DFT results

compound & space group & functional & remark & highest magnetic moment on any atom [Bohr magnetons] & volume magnetization μ$_{0M}$ [T] & energy advantage of parallel spin alignment over the best alternative arrangement [meV per magnetic atom] \\
\hline
Fe2MoO6 & P42/mnm & r²SCAN+U & - & 3.97 & 0.00 & -100 \\
Li$_{3}$CrS$_{2}$ & #216 & r2SCAN & - & 3.73 & 0.00 & -190 \\
NaCo4F10 & C2/c & r²SCAN+U & - & 3.12 & 0.46 & -24 \\
Rb$_{2}$RhO$_{2}$ & #12 & r2SCAN & the magnetic order is undecided & 0.48 & 0.00 & -0.7 \\